DFT results

a calculation of effective masses (r2SCAN on HSE06's structure, without spin-orbit coupling) run on tetragonal LiGaO2 in I-42d finished: VB1–VB2 splitting at the VBM = 0.00 eV